Relaxed structures from a DFT study of the aqueous oxidation of the Si-C bond of Si(OH)F2-CH2SiH3 (a cluster model of SiC or SiCO) by H2O2; 3 further explicit waters, multistep oxidation

They can include metastable forms and fragments. Learned potentials proposed many of the starting structures.

The reactants' complex (1 C, 2 F, 14 H, 6 O and 2 Si atoms, singlet), relaxed in B3LYP-D4 in a continuum of water:
25
pbc="F F F"
O 0.933 -1.905 1.01
Si 0.818 -0.583 1.922
F 2.146 0.323 1.702
F 0.971 -1.076 3.445
C -0.672 0.448 1.694
Si -2.343 -0.4 1.857
O 1.185 -1.507 -2.357
O 0.095 -1.846 -1.48
O -1.593 0.129 -1.864
O 0.131 2.202 -1.529
O 2.411 0.651 -1.187
H 1.65 -0.77 -1.879
H -0.612 0.882 0.68
H -0.631 1.291 2.406
H -2.445 -1.54 0.913
H -3.427 0.568 1.56
H -2.528 -0.913 3.238
H -1.923 0.168 -2.775
H -0.583 -1.115 -1.648
H -1.021 0.934 -1.757
H 0.612 -1.89 0.059
H 0.975 1.723 -1.363
H -0.039 2.703 -0.717
H 3.201 0.932 -1.675
H 2.689 0.592 -0.257

The products' complex (1 C, 2 F, 14 H, 6 O and 2 Si atoms, singlet), relaxed in B3LYP-D4 in a continuum of water:
25
pbc="F F F"
O 1.663 0.879 -1.367
Si 1.264 2.001 -0.3
F 0.805 3.368 -1.004
F 2.609 2.414 0.463
C 0.571 -1.861 0.853
Si 2.1 -1.631 1.938
O -0.431 -0.879 1.173
O -2.266 -0.643 -0.798
O -0.173 -0.539 -2.555
O 0.098 1.619 0.742
O -2.572 1.982 -0.159
H -3.079 -1.149 -0.944
H 0.165 -2.877 1.006
H 0.863 -1.783 -0.209
H 3.103 -2.658 1.56
H 1.749 -1.783 3.373
H 2.677 -0.279 1.729
H -0.067 0.642 0.963
H -0.978 -0.597 -1.982
H -0.473 -0.119 -3.375
H -1.167 -0.945 0.514
H -1.682 2.02 0.251
H -2.54 0.289 -0.594
H -3.19 2.193 0.557
H 0.951 0.335 -1.836

An intermediate (1 C, 2 F, 14 H, 6 O and 2 Si atoms, singlet), relaxed in B3LYP-D4 in a continuum of water:
25
pbc="F F F"
O -0.306 -0.458 -1.771
Si 0.008 -0.892 -0.164
F 1.654 -1.292 -0.573
F -1.549 -0.294 0.284
C -0.339 -2.6 0.496
Si 0.076 -2.801 2.31
O 1.97 0.744 0.84
O 0.571 0.378 0.869
O -2.269 2.301 -0.12
O 1.698 2.816 -0.976
O -0.539 2.144 -1.999
H 0.391 -0.725 -2.39
H 0.251 -3.347 -0.06
H -1.407 -2.844 0.374
H 1.508 -2.496 2.568
H -0.743 -1.891 3.153
H -0.18 -4.193 2.765
H 2.383 -0.006 0.355
H -0.471 1.132 -2.02
H -3.193 2.378 -0.405
H -2.151 1.361 0.144
H 1.668 3.659 -0.495
H 1.88 2.128 -0.29
H 0.358 2.472 -1.597
H -1.267 2.325 -1.295
